Cu$_2$Zn$_{0.917}$Mg$_{0.083}$SiSe$_4$ [Pmn2$_1$], statistically disordered mixed crystal
functional: HSE06
theoretical E$_{gap}$: 1.70 eV